First-principles data

| crystal | symmetry | case | theory | remark | result |
|---|---|---|---|---|---|
| initially bare m-HfO₂(1̄11) in which O has been exchanged for S, 6.9 per nm² | - | recoil ejection of HfS from the surface, kick along the outward normal to the group HfS as a whole with ligands that it shared with its neighbours, which has 4 Hf-S and 1 S-Hf bonds to the surface and whose Hf lies 1.21 Å below the highest atom, 1.31 nm² cell at 0 K | RPBE on r2SCAN geometries | not checked against measurements | unrelaxed removal energy of neutral HfS (all atoms fixed) 11.13 eV |
| the aqueous oxidation of the Ge-Si bond of GeH2(OH)-SiH3 (a cluster model of SiGe) by ClO⁻ | - | 3 further explicit waters, etchant at 1 mol/L, multistep oxidation | LC-ωPBE-D3(BJ)/SMD//B3LYP-D4 | this method missed its lab check; the change with temperature is unreliable; only the oxidant's O transfer was searched, and its Cl transfer may be much faster; ωB97M-V's barriers for Ge and SiGe are far above those from measured etch rates | base-10 logarithm of the per-bond Eyring rate in s⁻¹ at 80 °C and an etchant concentration of 1 mol L⁻¹ 3.5 |
| Ge | - | Feᵢ, at the measured lattice, charge +1, spin 3/2, about C3v symmetry, nucleus: Ge with 4 Ge at 2.43 to 2.44 Å, 4.99 Å from the atom with the most spin | r2SCAN on HSE06 geometries | the isotropic part lacks core polarization | ⁷³Ge isotropic HF parameter a -2.33 MHz; uniaxial part (A∥ − A_iso)/2 of the Ge-73 hyperfine tensor -0.55 MHz |
| (100) face of silicon, 2×1 reconstructed and covered with one hydrogen per dimer atom, after 5.1 hydrogen atoms per square nanometer are swapped for iodine | - | recoil ejection of SiI from the surface, kick along the outward normal to the group SiI as a whole, which has 3 Si-Si bonds to the surface and whose Si lies 2.35 Å below the highest atom, 1.18 nm² cell at 0 K, one trajectory after a recoil of 28.13 eV, the departing fragment being the kicked atoms with any ligands that hung on them, less any that have broken away | r2SCAN molecular dynamics | - | greatest force pulling the departing fragment back 4.51 eV/Å; rise of the leaving fragment at the point of greatest force pulling it back 1.22 Å |
| precursor complex for gas-phase oxidative addition, Rh(Me-amd)(CO) + HI → RhH(Me-amd)I(CO) | - | singlet; Me-amd: N,N'-dimethylacetamidinate | PBE0-D3(BJ)//ωB97X-D3(BJ) | not checked against measurements | ΔH_298 with respect to the isolated reactants -91.7 kJ mol⁻¹ |
| adsorbate-free Mo(110) | - | band of the antisymmetric W-Cl stretch of Cl bonded to Mo and W (one mode per cell) at the reacting site before the step WCl4* → WCl3* + Cl* (earlier: WCl5 dissociates at its bond to Cl), 1.1 nm² cell | rev-vdW-DF2 | not checked against measurements | per-cell infrared absorption intensity for light polarized normal to the surface 0.0 km/mol |
| shorted Hf₀.₅Zr₀.₅O₂-based FeCAP (Pca21 phase, (111) orientation) with Pt(111) electrodes | - | 6 cation planes thick, ordered alloy, fcc Pt strained to fit the film, abrupt single-domain model, polarization counted from cubic fluorite, with 1/2 O removed for each outermost cation at its top interface, polarized toward the top interface | PBEsol with a finer k-mesh on r2SCAN+rVV10 geometries | the same calculation in HSE06 missed its lab check; an electrode reconstructed | Schottky barrier for electrons ΦBn (P away from the contact) 2.09 eV; n-type Schottky barrier with polarisation pointing towards the interface 1.90 eV; p-type SBH (polarization away from the interface) 1.93 eV; p-type SBH (polarization into the interface) 2.12 eV |
| zinc oxide (ZnO) | - | (Hᵢ + Sn_Zn) complex, net spin 0 μB at charge +3 and 1 μB at charge +2, in a metastable form at charge +3 | DD-r2SCAN + one-dimensional multiphonon theory with HSE06 coupling | one charge is never the lowest (negative U); the pair isn't bound at some charges; one vibration describes it poorly; from an extrapolated curve; near or past the s-wave limit, so it only shows fast capture; such values missed their lab check badly, and real capture can be far faster | electron trapping cross-section at 300 K, direct multiphonon mechanism, trap charge +3 before capture 2.8e-12 cm² |
| α-Bi₂Te₃ | - | K_Bi, in the growth that favours it most, with chemical potentials relative to the elements of -2.24 eV for K and -0.67 eV for Bi | r2SCAN+rVV10 with HSE06 band edges | not checked against measurements | formation energy in the 0 charge state with the Fermi level at the valence band maximum 1.52 eV; formation energy in the -2 charge state with the Fermi level at the valence band maximum 1.60 eV; formation energy with the Fermi level at midgap 0.76 eV |
| bare Rh(111) | - | surface Rh atom (bonded to 9 Rh, and to 2 C of the adsorbate; 0.2 Å above the adsorbate-free surface's top heavy atom) beside the adsorbed product of the step Cu(acac)2 → Cu(acac)* + acac*, coverage 1.01 per nm² | RPBE ΔSCF on r2SCAN+rVV10 geometries | its lab check passed, but had no case like this; the product may have lower forms | Rh 3d5/2 BE (vs. EF, one-point calibration to experiment) 307.07 eV; ΔEB(Rh 3d5/2) relative to the substrate line -0.15 eV |
| Ta2AlC | P63/mmc | V migration by the interstitial mechanism | optB86b-vdW on r2SCAN geometries | - | magnetic moment of V at the transition state 0 μB |
| near-interface Si dangling bond with three C neighbours in SiO₂ on the polar 4H-SiC surfaces | - | 0.8 Å into the 4H-SiC from interface 1, the Si face, (0001), of 4H-SiC against SiO2, total charge 0, reaction: Si-F + H2O → Si-OH + HF | DFT (r2SCAN) | one path at one site in one model; only H's modes are counted, with one too many at the saddle; not checked against measurements | ΔZPE of the forward barrier for H -0.069 eV; ΔE_ZPE‡ (forward, D) -0.049 eV; ZPVE correction to the reverse reaction barrier with H -0.036 eV; zero-point energy correction to the reverse barrier for deuterium -0.025 eV; ZPE correction to ΔE_rxn with ordinary hydrogen (protium) -0.033 eV; change in reaction energy due to zero-point energy, deuterated -0.023 eV |
| gaseous SeCl(NHtBu) | - | name: (tert-butylamido)chloroselenium | ωB97M-V without VV10//ωB97X-D3(BJ) | not checked against measurements | static isotropic electronic polarizability α_iso 15.4 Å^3 |
| aqueous cleavage of the Ge-Ge bond of Ge(OGeH3)2(GeH3)-GeH3 (a cluster model of germanium under its native oxide) by F⁻ | - | 3 further explicit waters, etchant at 1 mol/L, direct path with no adduct | ωB97M-V/C-PCM//B3LYP-D4 | this method missed its lab check; no saddle was found, so a constrained structure stands in for it | G(TS1) − G(separated reactants) for Ge-F formation and Ge-Ge cleavage at 25 °C 113.4 kJ mol⁻¹ |
| amorphous In-Ga-Zn oxide (In:Ga:Zn = 2:3:1) | - | Ga atom (neighbours O at 1.83, 1.86, 1.87 and 1.93 Å; nearest metal In at 2.90 Å), defect-free, quenched sample 3 | LAK ΔSCF on r2SCAN geometries | not checked against measurements; a learned potential made the glass | ΔEB(Ga 2p) with respect to the pristine-film Ga average -0.17 eV |
| amorphous indium-zinc oxide (1:1 In:Zn) | - | O atom (bonded to 2 In and 2 Zn; 3.19 Å from the defect) at an O vacancy holding one H (charge +1; as H on metal; the missing O was bonded to 1 In and 3 Zn; nearest metals Zn at 2.0 Å, In at 2.2 Å, Zn at 2.3 Å, In at 3.0 Å and Zn at 3.1 Å) | LAK on r2SCAN geometries | such values missed their lab check; a learned potential made the glass; includes a lasting rearrangement of the glass | ¹⁷O quadrupole coupling C_Q (eQV_zz/h) 2.14 MHz |